Simulation summary

Formula	Symmetry	Functional	Density [g/cm³]	Energy above competing phases [meV/atom]	Cohesive energy [eV/atom]	measured
FeSbSe	P2₁/c	r2SCAN meta-GGA	7.90	137	3.38	density 7.65 g/cm³ (arsenopyrite type, 298 K, X-ray density)